Relaxed structures from a DFT study of interstitial H near the interface of amorphous HfO2 on amorphous SiO2

They can include metastable forms and reference structures, such as a clean host or a free molecule. Learned potentials proposed many of the starting structures, and made any amorphous part.

A periodic cell (HHf40O150Si35, net moment 1 μB), relaxed in r2SCAN:
226
Lattice="11 0 0 0 11 0 0 0 24.3671" pbc="T T T"
O 7.047 3.722 0.066
Hf 8.044 7.378 0.148
Si 7.99 2.396 0.183
Hf 3.328 10.781 0.226
O 1.215 3.285 0.568
O 0.821 8.749 0.589
O 7.015 1.285 0.918
Hf 4.337 7.613 0.906
O 9.305 2.824 1.079
Hf 10.605 4.626 1.156
O 6.25 8.025 1.211
O 1.652 0.281 1.275
O 9.047 8.746 1.389
Hf 10.823 10.427 1.394
O 8.721 5.868 1.507
Hf 7.261 10.112 1.468
O 3.99 0.913 1.875
O 3.462 9.301 1.878
O 9.002 0.169 1.974
Hf 2.23 2.118 2.077
O 0.661 5.881 2.283
O 4.156 3.396 2.523
O 3.445 6.721 2.478
Hf 5.65 1.975 2.709
O 0.158 1.409 2.887
O 5.842 10.813 2.929
O 7.374 3.032 2.978
O 0.192 9.149 3.008
Hf 9.238 1.902 3.101
O 9.817 4.141 3.228
Hf 7.901 4.99 3.217
Hf 1.626 7.648 3.214
O 7.531 9.13 3.276
O 1.514 3.473 3.417
Hf 9.328 8.277 3.388
Hf 3.73 10.477 3.501
O 5.976 5.505 3.642
Hf 4.003 5.099 3.681
O 2.54 1.025 3.929
Hf 0.387 5.003 4.338
O 8.348 6.67 4.344
O 8.168 0.604 4.351
O 10.913 7.113 4.396
O 2.741 8.781 4.466
O 5.329 1.707 4.633
O 2.189 5.999 4.594
Hf 6.683 10.082 4.838
Hf 1.125 1.992 5.009
O 9.999 2.333 5.165
O 4.695 10.173 5.211
O 3.863 3.886 5.322
O 9.249 9.102 5.281
O 6.15 8.16 5.438
O 7.647 4.425 5.453
O 0.271 0.165 5.635
O 4.474 6.287 5.575
Hf 6.541 6.211 5.722
O 1.266 3.894 5.83
O 10.175 5.314 6.033
Hf 9.194 0.345 6.055
Hf 4.124 8.366 6.119
Hf 9.819 7.322 6.204
Hf 4.423 2.201 6.351
O 2.401 1.632 6.639
Hf 9.095 3.622 6.575
Hf 2.756 5.158 6.597
O 7.299 10.647 6.686
O 8.381 1.832 7.148
O 8.055 6.811 7.068
O 0.466 8.052 7.104
Hf 0.841 10.089 7.168
O 2.778 9.699 7.337
O 4.888 0.548 7.514
O 3.183 7.02 7.472
O 5.91 2.88 7.585
O 9.797 10.259 7.713
O 3.418 3.689 7.944
O 5.096 8.751 7.873
O 0.022 3.061 8.016
O 1.247 5.548 8.014
O 5.847 5.762 8.037
Hf 6.764 0.975 8.209
O 8.803 4.244 8.485
O 0.845 0.433 8.645
Hf 1.819 2.242 8.573
Hf 1.668 7.448 8.777
Hf 7.797 6.036 8.947
Hf 4.034 10.332 8.936
Hf 5.123 4.004 9.234
Hf 10.84 4.659 9.22
O 9.787 6.496 9.269
Hf 4.904 7.367 9.306
O 3.366 1.261 9.488
O 8.441 1.097 9.623
O 0.407 8.943 9.585
O 6.095 10.443 9.588
O 3.192 8.493 9.659
Hf 10.049 10.73 9.673
O 6.925 7.587 9.806
O 3.838 5.773 9.915
O 5.987 2.195 10.037
O 1.452 3.677 10.245
O 6.886 4.62 10.183
H 1.019 1.319 10.418
Hf 8.005 2.903 10.546
O 1.099 6.332 10.498
O 9.03 9.225 10.619
O 9.895 3.637 10.853
Hf 10.424 7.67 10.912
O 4.014 3.63 11.014
Hf 7.034 9.34 11
O 10.797 0.776 11.187
O 5.115 8.308 11.283
O 3.901 10.575 11.259
Hf 4.248 1.657 11.379
Hf 2.625 5.095 11.429
Hf 0.371 2.594 11.816
O 9.011 6.614 11.934
Si 4.181 9.291 12.197
O 7.378 10.876 12.158
O 2.431 1.865 12.345
O 7.872 2.43 12.408
O 0.344 7.977 12.595
O 5.466 1.548 12.905
O 1.026 4.334 12.919
Si 7.035 1.181 13.035
O 3.493 5.913 13.013
O 7.275 8.192 12.984
O 2.933 8.69 13.025
Si 8.412 7.046 13.348
O 5.234 9.73 13.388
O 0.348 1.931 13.718
Si 1.863 1.42 13.834
O 1.938 10.846 14.009
Si 0.065 7.622 14.136
Si 6.177 8.665 14.149
O 7.713 5.861 14.189
O 9.643 4.152 14.255
O 9.461 7.798 14.34
Si 0.242 4.551 14.376
Si 4.328 6.045 14.381
O 5.367 7.312 14.427
Si 2.31 9.346 14.387
O 7.477 0.918 14.569
O 5.073 4.615 14.61
O 0.438 6.135 14.593
O 2.807 2.15 14.899
O 1 8.624 14.982
Si 8.415 4.752 15.15
O 7.055 9.387 15.3
O 3.419 9.336 15.562
Si 7.676 10.855 15.747
O 7.231 3.803 15.757
O 0.722 3.887 15.771
O 3.474 6.297 15.756
Si 5.613 3.913 15.975
O 4.95 2.46 16.286
O 9.22 10.898 16.268
Si 3.398 2.012 16.394
O 9.157 5.436 16.413
O 0.305 1.457 16.836
O 3.094 0.533 16.94
O 6.835 0.294 17.048
Si 0.894 2.974 17.088
Si 3.369 9.959 17.051
O 5.085 4.834 17.223
Si 4.212 6.215 17.205
O 2.495 2.953 17.359
O 5.323 7.369 17.446
Si 10.019 0.672 17.457
O 4.777 9.848 17.75
Si 8.948 5.731 17.979
O 2.367 9.091 17.971
O 9.152 1.825 18.235
O 7.636 6.583 18.193
Si 6.182 10.397 18.201
O 0.151 3.506 18.436
O 3.106 6.495 18.356
O 10.213 6.56 18.523
Si 6.455 7.548 18.589
O 7.033 9.063 18.555
O 10.404 10.608 18.621
O 8.707 4.359 18.788
Si 2.607 7.894 19.049
Si 9.693 3.122 19.058
O 5.989 0.301 19.503
O 1.227 7.615 19.775
Si 10.684 7.242 19.901
O 5.918 7.138 20.066
Si 9.905 10.22 20.119
O 3.659 8.4 20.189
O 9.877 8.611 20.237
O 8.429 10.788 20.435
Si 7.03 0.543 20.693
O 9.697 2.88 20.675
O 7.221 2.129 20.805
O 10.486 6.179 21.114
Si 4.734 7.576 21.084
O 10.912 10.901 21.195
Si 8.381 2.882 21.634
O 3.944 6.302 21.696
O 6.341 0 22.039
O 7.837 4.355 22.002
O 5.413 8.522 22.235
Si 0.433 0.349 22.65
O 0.995 1.888 22.602
O 5.218 4.247 22.648
O 1.038 7.523 22.646
Si 10.668 6.596 22.673
O 2.604 4.131 22.774
Si 3.89 5.161 22.864
O 8.558 2.073 23.046
Si 6.144 9.749 23.007
O 1.737 10.302 22.968
Si 6.703 4.657 23.134
O 9.428 7.473 23.151
Si 1.983 2.821 23.51
O 6.784 6.19 23.545
Si 1.599 8.699 23.567
O 10.772 5.346 23.709
O 7.515 9.358 23.778
O 10.452 0.054 23.869
O 3.199 8.633 23.853
O 3.114 1.812 24.093
O 3.943 5.934 24.275
O 5.282 10.28 24.295

A periodic cell (HHf40O150Si35, charge +1), relaxed in r2SCAN:
226
Lattice="11 0 0 0 11 0 0 0 24.3671" pbc="T T T"
O 7.05 3.647 0.107
Hf 8.026 7.353 0.12
Si 8.045 2.347 0.178
Hf 3.247 10.727 0.283
O 0.81 8.606 0.486
O 1.159 3.275 0.558
O 7.096 1.197 0.914
Hf 4.336 7.587 0.926
O 9.354 2.796 1.07
Hf 10.607 4.672 1.12
Hf 10.796 10.211 1.218
O 1.515 0.26 1.341
O 8.716 5.76 1.35
O 6.252 8.04 1.262
O 9.051 8.681 1.421
Hf 7.325 10.073 1.508
O 3.953 0.841 1.888
O 3.375 9.253 1.917
O 9.169 0.161 2.01
Hf 2.261 2.169 2.068
O 0.564 5.999 2.303
O 4.276 3.292 2.366
O 3.417 6.708 2.49
Hf 5.716 1.895 2.622
O 7.443 2.932 2.938
O 5.845 10.768 2.895
Hf 7.841 4.923 3.035
O 0.23 9.115 2.985
O 0.344 1.828 3.085
Hf 9.329 1.914 3.111
O 1.942 3.877 3.2
O 9.827 4.168 3.215
Hf 1.675 7.665 3.261
O 7.636 9.22 3.355
Hf 3.82 4.925 3.504
O 5.905 5.448 3.466
Hf 9.389 8.284 3.487
Hf 3.699 10.484 3.53
O 2.608 1.113 3.97
O 8.27 6.646 4.104
Hf 0.391 5.052 4.298
O 8.26 0.602 4.383
O 10.911 7.118 4.528
O 2.757 8.814 4.531
O 5.451 1.688 4.591
O 2.199 6.064 4.644
Hf 6.686 10.198 4.843
Hf 1.125 1.955 5.077
O 9.998 2.319 5.212
O 4.691 10.249 5.23
O 3.967 3.954 5.293
O 7.567 4.42 5.296
Hf 6.538 6.301 5.376
O 6.154 8.274 5.396
O 9.312 9.008 5.426
O 1.325 3.883 5.702
O 4.532 6.369 5.672
O 0.356 0.156 5.75
O 10.15 5.269 6.016
Hf 9.264 0.338 6.113
Hf 4.156 8.432 6.163
Hf 4.516 2.244 6.261
Hf 9.851 7.263 6.389
Hf 8.961 3.653 6.46
Hf 2.825 5.224 6.547
O 2.526 1.693 6.641
O 7.356 10.65 6.713
O 7.901 6.668 6.965
O 8.443 1.831 7.175
O 0.541 8.027 7.186
O 2.892 9.841 7.285
Hf 0.925 10.047 7.293
O 4.981 0.63 7.489
O 6.006 2.905 7.548
O 3.18 7.069 7.558
O 9.889 10.337 7.815
O 3.47 3.768 7.932
O 1.238 5.467 7.943
O 0.07 2.98 7.982
O 5.062 8.771 7.987
Hf 6.873 0.992 8.219
O 8.799 4.268 8.388
O 5.632 5.761 8.401
Hf 1.881 2.278 8.517
O 1.044 0.418 8.772
Hf 7.715 6.021 8.914
Hf 1.633 7.233 8.867
Hf 4.121 10.517 8.891
O 9.736 6.586 8.998
Hf 10.767 4.582 9.144
Hf 5.183 3.89 9.189
Hf 4.844 7.401 9.385
O 3.469 1.418 9.514
O 6.146 10.485 9.551
O 8.495 1.088 9.671
O 3.016 8.791 9.656
O 0.441 8.86 9.661
O 6.894 7.602 9.818
Hf 10.166 10.783 9.781
O 6.024 2.172 10.069
O 3.285 6.266 10.08
O 6.955 4.552 10.175
O 1.392 3.524 10.264
O 0.781 6.093 10.454
H 2.557 8.992 10.486
Hf 8.001 2.853 10.637
O 9.055 9.284 10.665
O 9.835 3.705 10.838
Hf 10.297 7.593 10.832
O 4.022 3.818 10.941
Hf 7.056 9.38 10.968
O 10.874 0.913 11.188
O 5.064 8.449 11.276
O 3.951 10.725 11.322
Hf 4.2 1.803 11.446
Hf 2.495 5.106 11.508
O 8.819 6.581 11.773
Hf 0.266 2.663 11.887
O 7.253 10.892 12.182
Si 4.221 9.439 12.27
O 2.387 2.023 12.366
O 7.909 2.4 12.505
O 0.358 7.724 12.469
O 5.444 1.667 12.943
O 7.185 8.187 12.947
O 2.885 8.806 12.926
O 0.982 4.413 12.978
Si 6.985 1.192 13.1
O 3.435 5.926 13.06
Si 8.304 6.999 13.229
O 5.206 9.772 13.522
O 0.323 2.001 13.787
Si 1.847 1.519 13.861
O 1.963 10.943 13.947
Si 0.019 7.583 14.034
O 7.645 5.813 14.093
O 9.409 7.747 14.15
Si 6.171 8.659 14.192
O 9.636 4.189 14.275
Si 2.222 9.417 14.304
Si 4.29 6.046 14.422
Si 0.225 4.602 14.457
O 5.336 7.317 14.467
O 7.393 0.885 14.625
O 5.035 4.612 14.632
O 0.419 6.184 14.702
O 0.847 8.741 14.777
O 2.814 2.211 14.924
Si 8.367 4.775 15.124
O 7.122 9.343 15.31
O 3.268 9.3 15.516
O 7.21 3.806 15.744
O 0.712 3.923 15.837
O 3.448 6.288 15.803
Si 7.743 10.814 15.763
Si 5.596 3.9 15.987
O 9.321 10.923 16.151
O 4.968 2.43 16.3
Si 3.409 2.007 16.415
O 9.064 5.536 16.362
O 0.361 1.464 16.842
O 3.077 0.518 16.918
Si 3.386 9.945 16.989
Si 0.924 2.981 17.133
O 7.048 0.213 17.154
O 5.065 4.807 17.243
Si 4.17 6.174 17.258
Si 10.053 0.671 17.406
O 2.527 2.957 17.39
O 4.894 9.877 17.449
O 5.26 7.336 17.551
Si 8.922 5.744 17.95
O 2.484 9.086 18.006
O 9.187 1.82 18.188
Si 6.198 10.351 18.198
O 7.604 6.556 18.251
O 3.049 6.439 18.399
O 0.184 3.489 18.487
O 10.2 6.571 18.468
O 10.379 10.569 18.553
O 8.725 4.341 18.713
Si 6.407 7.479 18.683
O 6.942 9.003 18.693
Si 9.697 3.11 19.037
Si 2.612 7.869 19.074
O 5.915 0.266 19.484
O 1.186 7.674 19.738
Si 10.652 7.254 19.852
Si 9.874 10.212 20.056
O 5.895 7.016 20.151
O 3.661 8.335 20.237
O 9.817 8.605 20.198
O 8.41 10.815 20.374
Si 6.983 0.513 20.662
O 9.643 2.87 20.653
O 7.162 2.101 20.813
O 10.442 6.176 21.055
O 10.924 10.877 21.108
Si 4.72 7.507 21.15
Si 8.339 2.85 21.62
O 3.91 6.255 21.777
O 7.797 4.315 22.034
O 6.335 10.939 22.015
O 5.416 8.459 22.287
O 1.038 7.495 22.528
Si 0.422 0.292 22.576
O 0.978 1.832 22.593
Si 10.658 6.579 22.612
O 5.19 4.184 22.723
O 2.585 4.079 22.804
Si 3.866 5.104 22.929
O 1.731 10.253 22.944
O 8.566 2.039 23.03
Si 6.105 9.732 23.026
O 9.421 7.447 23.136
Si 6.68 4.598 23.184
Si 1.928 2.781 23.524
Si 1.622 8.626 23.479
O 6.742 6.135 23.602
O 10.812 5.346 23.659
O 7.481 9.356 23.819
O 10.403 10.94 23.752
O 3.197 8.574 23.855
O 3.031 1.779 24.181
O 3.926 5.878 24.347
O 5.193 10.278 24.266

A periodic cell (HHf40O150Si35, charge +1), relaxed in r2SCAN:
226
Lattice="11 0 0 0 11 0 0 0 24.3671" pbc="T T T"
O 7.048 3.703 0.076
Hf 8.051 7.365 0.136
Si 8.004 2.384 0.181
Hf 3.317 10.762 0.218
O 0.814 8.714 0.541
O 1.215 3.275 0.562
O 7.032 1.267 0.923
Hf 4.35 7.606 0.891
O 9.321 2.811 1.076
Hf 10.618 4.627 1.138
O 6.262 8.023 1.226
O 1.629 0.269 1.271
Hf 10.819 10.366 1.331
O 9.057 8.726 1.39
O 8.737 5.838 1.477
Hf 7.272 10.091 1.466
O 3.988 0.892 1.866
O 3.432 9.277 1.871
O 9.036 0.153 1.967
Hf 2.237 2.107 2.06
O 0.669 5.882 2.282
O 4.188 3.38 2.504
O 3.463 6.706 2.467
Hf 5.671 1.958 2.672
O 0.193 1.448 2.949
O 5.84 10.794 2.915
O 7.391 3.02 2.968
O 0.219 9.133 2.984
Hf 9.258 1.891 3.088
O 9.835 4.134 3.226
Hf 7.919 4.976 3.182
Hf 1.652 7.641 3.2
O 7.561 9.149 3.292
O 1.567 3.492 3.405
Hf 9.351 8.287 3.398
Hf 3.73 10.462 3.489
O 5.994 5.502 3.618
Hf 4.02 5.081 3.65
O 2.563 1.018 3.927
Hf 0.407 4.996 4.322
O 8.358 6.668 4.314
O 8.19 0.599 4.352
O 10.937 7.11 4.404
O 2.769 8.761 4.464
O 5.391 1.693 4.616
O 2.212 5.988 4.59
Hf 6.678 10.112 4.829
Hf 1.124 1.981 4.976
O 10.003 2.321 5.169
O 4.688 10.195 5.218
O 3.905 3.887 5.317
O 9.292 9.102 5.301
O 7.656 4.425 5.438
O 6.156 8.184 5.423
O 4.502 6.294 5.563
O 0.299 0.172 5.741
Hf 6.567 6.23 5.662
O 1.297 3.872 5.82
O 10.2 5.302 6.034
Hf 9.21 0.337 6.053
Hf 4.139 8.372 6.101
Hf 9.859 7.316 6.206
Hf 4.475 2.192 6.307
O 2.443 1.622 6.613
Hf 9.094 3.619 6.556
Hf 2.78 5.166 6.559
O 7.307 10.652 6.683
O 8.07 6.806 7.042
O 0.484 8.072 7.127
O 8.407 1.823 7.16
Hf 0.84 10.109 7.301
O 3.174 7.034 7.435
O 2.775 9.737 7.372
O 4.909 0.565 7.533
O 5.94 2.887 7.565
O 9.771 10.276 7.776
O 3.442 3.695 7.932
O 5.101 8.758 7.875
O 0.034 3.059 7.995
O 1.283 5.516 8.029
O 5.852 5.771 8.052
Hf 6.786 0.975 8.207
Hf 1.866 2.27 8.457
O 8.819 4.246 8.481
O 0.811 0.525 8.796
Hf 1.694 7.423 8.775
Hf 7.814 6.044 8.918
Hf 4.053 10.331 8.94
Hf 5.144 4.009 9.2
Hf 10.842 4.635 9.205
O 9.812 6.497 9.247
Hf 4.936 7.37 9.298
O 3.325 1.258 9.48
O 0.435 8.96 9.573
O 6.126 10.452 9.598
O 8.481 1.13 9.652
O 3.208 8.475 9.656
Hf 10.031 10.766 9.683
O 6.965 7.604 9.794
O 3.828 5.784 9.894
O 5.993 2.199 10.022
O 6.892 4.639 10.178
O 1.422 3.539 10.27
O 1.099 6.287 10.506
Hf 7.976 2.927 10.568
O 9.062 9.247 10.64
O 9.886 3.633 10.865
Hf 10.439 7.668 10.892
O 4.024 3.629 10.982
Hf 7.049 9.343 11.012
O 3.898 10.565 11.24
Hf 4.221 1.655 11.348
O 5.138 8.306 11.265
O 10.707 0.736 11.426
Hf 2.659 5.087 11.397
Hf 0.353 2.693 11.898
O 9.037 6.623 11.932
Si 4.192 9.28 12.177
O 7.428 10.889 12.162
H 10.557 0.287 12.27
O 2.381 1.873 12.302
O 7.843 2.452 12.429
O 0.342 8.024 12.58
O 5.444 1.521 12.865
Si 7.015 1.18 13.035
O 1.002 4.323 12.964
O 3.493 5.893 12.985
O 7.286 8.195 12.978
O 2.959 8.661 13.013
Si 8.426 7.054 13.344
O 5.254 9.732 13.354
O 0.343 1.867 13.735
Si 1.882 1.408 13.818
O 1.996 10.832 13.944
Si 0.071 7.659 14.125
Si 6.179 8.664 14.14
O 7.726 5.869 14.18
O 9.648 4.157 14.254
O 9.469 7.822 14.331
Si 0.23 4.591 14.428
Si 4.329 6.037 14.36
O 5.363 7.308 14.391
Si 2.348 9.335 14.372
O 7.435 0.924 14.573
O 5.076 4.61 14.586
O 0.447 6.171 14.586
O 2.816 2.161 14.868
O 1.013 8.657 14.964
Si 8.41 4.755 15.149
O 7.045 9.389 15.294
O 3.449 9.326 15.549
O 7.226 3.806 15.745
O 3.468 6.295 15.725
O 0.722 3.904 15.793
Si 7.659 10.861 15.751
Si 5.607 3.912 15.96
O 9.211 10.92 16.241
O 4.951 2.456 16.263
Si 3.4 2.007 16.372
O 9.168 5.429 16.404
O 0.301 1.461 16.828
O 3.083 0.521 16.888
Si 3.372 9.953 17.041
O 6.832 0.291 17.059
Si 0.896 2.97 17.103
O 5.071 4.835 17.199
Si 4.197 6.216 17.184
O 2.501 2.942 17.344
Si 10.009 0.677 17.447
O 5.301 7.376 17.427
O 4.766 9.864 17.765
O 2.364 9.082 17.948
Si 8.938 5.733 17.969
O 7.609 6.566 18.145
O 9.152 1.832 18.23
Si 6.18 10.394 18.214
O 3.085 6.487 18.328
O 0.16 3.501 18.45
O 10.193 6.578 18.507
O 7.026 9.051 18.546
Si 6.441 7.538 18.568
O 10.384 10.597 18.596
O 8.712 4.362 18.785
Si 2.598 7.886 19.031
Si 9.694 3.124 19.062
O 5.991 0.292 19.518
O 1.217 7.615 19.754
Si 10.674 7.245 19.888
O 5.912 7.12 20.045
Si 9.904 10.219 20.104
O 3.653 8.381 20.173
O 9.871 8.612 20.236
O 8.435 10.794 20.438
Si 7.034 0.542 20.704
O 9.696 2.881 20.677
O 7.219 2.13 20.812
O 10.475 6.171 21.093
Si 4.734 7.563 21.068
O 10.933 10.903 21.157
Si 8.383 2.88 21.637
O 3.952 6.29 21.69
O 7.843 4.352 22.018
O 6.351 0 22.054
O 5.42 8.514 22.215
Si 0.442 0.339 22.617
O 1.002 1.878 22.592
Si 10.676 6.582 22.65
O 1.048 7.507 22.603
O 5.219 4.233 22.656
O 2.609 4.121 22.771
Si 3.893 5.151 22.859
O 1.745 10.29 22.948
O 8.566 2.064 23.046
Si 6.143 9.736 23.002
Si 6.702 4.643 23.145
O 9.439 7.455 23.147
Si 1.983 2.812 23.503
Si 1.61 8.678 23.526
O 6.774 6.177 23.563
O 10.794 5.337 23.691
O 10.45 0.027 23.826
O 3.204 8.619 23.837
O 7.513 9.342 23.779
O 3.105 1.801 24.106
O 3.945 5.928 24.271
O 5.272 10.254 24.293

A periodic cell (HHf40O150Si35, charge +1), relaxed in r2SCAN:
226
Lattice="11 0 0 0 11 0 0 0 24.3671" pbc="T T T"
O 7.03 3.679 0.117
Si 7.994 2.363 0.208
Hf 8.044 7.352 0.174
Hf 3.324 10.766 0.206
O 1.225 3.26 0.578
O 0.824 8.721 0.615
O 7.015 1.245 0.937
Hf 4.347 7.61 0.883
O 9.316 2.781 1.1
Hf 10.603 4.599 1.143
O 1.65 0.271 1.278
O 6.259 8.031 1.262
O 9.031 8.692 1.448
Hf 10.829 10.409 1.414
O 8.734 5.792 1.475
Hf 7.254 10.069 1.498
O 3.984 0.895 1.869
O 3.453 9.28 1.862
O 9.001 0.131 2.005
Hf 2.23 2.094 2.083
O 0.658 5.845 2.291
O 3.444 6.706 2.449
O 4.16 3.379 2.509
Hf 5.656 1.951 2.664
O 0.153 1.331 2.945
O 5.827 10.791 2.926
O 7.376 3.007 2.975
O 0.206 9.138 3.038
Hf 9.241 1.865 3.125
O 9.816 4.103 3.245
Hf 7.916 4.957 3.187
Hf 1.623 7.619 3.192
O 1.495 3.423 3.427
O 7.554 9.172 3.362
Hf 9.339 8.311 3.458
Hf 3.719 10.448 3.488
Hf 4.022 5.096 3.634
O 5.991 5.513 3.604
O 2.551 1.002 3.942
Hf 0.393 4.948 4.329
O 8.342 6.671 4.316
O 8.192 0.594 4.404
O 10.916 7.075 4.411
O 2.772 8.733 4.446
O 5.393 1.68 4.611
O 2.194 5.965 4.567
Hf 6.653 10.153 4.87
Hf 1.127 1.927 5.046
O 10.01 2.301 5.198
O 4.654 10.209 5.234
O 3.905 3.907 5.298
O 7.642 4.425 5.434
O 6.137 8.207 5.447
O 9.337 9.093 5.399
O 4.481 6.321 5.533
Hf 6.548 6.248 5.634
O 1.299 3.856 5.836
O 0.325 0.142 5.881
O 10.187 5.253 6.049
Hf 9.233 0.313 6.111
Hf 4.121 8.387 6.106
Hf 9.87 7.256 6.226
Hf 4.456 2.206 6.283
Hf 2.763 5.194 6.529
O 2.455 1.667 6.634
Hf 9.059 3.598 6.564
O 7.322 10.619 6.728
O 8.048 6.788 7.021
O 8.344 1.828 7.122
O 0.495 8.008 7.139
O 3.174 7.045 7.436
O 2.732 9.799 7.408
Hf 0.765 9.977 7.449
O 4.902 0.583 7.52
O 5.909 2.92 7.53
O 3.438 3.739 7.907
O 5.078 8.77 7.894
O 10.974 2.988 8.021
O 1.26 5.499 7.989
O 5.811 5.8 8.047
O 9.821 10.514 7.95
Hf 6.762 1.011 8.196
Hf 1.891 2.423 8.495
O 8.707 4.181 8.539
Hf 7.791 6.092 8.904
Hf 1.745 7.332 8.854
Hf 4.072 10.346 8.925
O 0.916 0.487 9.072
Hf 5.11 4.051 9.162
Hf 10.842 4.615 9.236
O 9.786 6.499 9.186
Hf 4.887 7.363 9.317
O 3.303 1.282 9.488
O 0.493 8.904 9.529
O 8.399 1.265 9.626
O 6.133 10.494 9.614
O 3.209 8.514 9.669
H 1.519 0.296 9.811
O 6.952 7.651 9.76
O 3.66 5.843 9.89
Hf 9.906 10.985 9.927
O 6.026 2.295 9.964
O 1.466 3.647 10.101
O 6.811 4.765 10.21
Hf 7.965 3.108 10.41
O 1.017 6.243 10.523
O 9.051 9.275 10.617
Hf 10.416 7.689 10.841
O 4.046 3.66 10.92
O 9.806 3.857 10.9
Hf 7.027 9.336 11.005
O 3.906 10.588 11.225
O 10.609 1.124 11.35
O 5.131 8.302 11.26
Hf 4.236 1.694 11.37
Hf 2.519 4.934 11.407
O 9.017 6.647 11.899
O 7.566 10.908 12.085
Si 4.185 9.296 12.155
O 2.569 1.956 12.383
O 8.18 2.421 12.397
Hf 10.32 2.652 12.519
O 0.341 8.035 12.521
O 5.662 1.653 12.747
Si 7.179 1.188 12.962
O 0.83 4.192 12.973
O 3.385 5.807 13.003
O 7.277 8.193 12.966
O 2.982 8.662 13.017
Si 8.436 7.074 13.32
O 5.291 9.766 13.298
Si 1.932 1.469 13.789
O 0.358 1.753 13.921
O 2.167 10.892 13.924
Si 0.082 7.706 14.069
Si 6.158 8.662 14.114
O 7.773 5.861 14.161
O 9.648 4.08 14.288
Si 4.274 6.028 14.328
O 5.315 7.313 14.322
O 9.478 7.852 14.296
Si 2.38 9.383 14.361
O 7.561 0.917 14.51
Si 0.268 4.623 14.46
O 0.435 6.205 14.549
O 5.075 4.63 14.585
O 2.772 2.248 14.919
O 1.012 8.719 14.902
Si 8.393 4.756 15.171
O 7.036 9.394 15.26
O 3.45 9.315 15.573
O 7.208 3.812 15.746
O 3.449 6.306 15.715
Si 7.662 10.86 15.724
O 0.703 3.975 15.86
Si 5.58 3.934 15.965
O 4.923 2.486 16.294
O 9.183 10.915 16.302
Si 3.367 2.038 16.398
O 9.18 5.42 16.405
O 3.064 0.536 16.88
O 0.262 1.501 16.865
O 6.752 0.317 16.967
Si 0.875 2.998 17.148
Si 3.351 9.97 17.055
O 5.071 4.875 17.198
Si 4.193 6.253 17.165
O 2.475 2.95 17.405
O 5.301 7.418 17.38
Si 9.987 0.697 17.489
O 4.727 9.892 17.821
Si 8.928 5.749 17.973
O 2.336 9.104 17.965
O 7.609 6.609 18.096
Si 6.163 10.437 18.175
O 9.113 1.846 18.265
O 3.096 6.524 18.322
O 0.122 3.529 18.485
O 10.184 6.58 18.522
Si 6.441 7.585 18.523
O 7.03 9.099 18.483
O 10.391 10.629 18.639
O 8.672 4.385 18.79
Si 2.59 7.907 19.042
Si 9.654 3.147 19.087
O 6.026 0.351 19.473
O 1.214 7.609 19.767
Si 10.67 7.247 19.904
O 5.913 7.173 20.003
Si 9.897 10.225 20.135
O 3.64 8.39 20.194
O 9.866 8.615 20.244
O 8.426 10.796 20.454
Si 7.026 0.548 20.703
O 9.663 2.91 20.701
O 7.197 2.134 20.855
O 10.472 6.174 21.109
Si 4.738 7.561 21.058
O 10.903 10.895 21.214
Si 8.361 2.888 21.674
O 3.977 6.263 21.66
O 6.323 10.96 22.023
O 7.823 4.357 22.069
O 5.428 8.476 22.232
O 0.974 1.876 22.621
Si 0.415 0.338 22.671
O 5.204 4.217 22.694
Si 10.661 6.569 22.672
O 1.018 7.514 22.652
O 2.594 4.117 22.768
Si 3.88 5.148 22.853
Si 6.148 9.714 23.003
O 1.717 10.288 22.989
O 8.557 2.058 23.071
Si 6.679 4.633 23.198
O 9.413 7.427 23.168
Si 1.983 2.805 23.509
O 6.738 6.162 23.636
Si 1.587 8.68 23.579
O 10.787 5.313 23.698
O 3.191 8.622 23.839
O 7.514 9.33 23.794
O 10.439 0.031 23.894
O 3.117 1.789 24.076
O 3.909 5.944 24.252
O 5.272 10.239 24.288
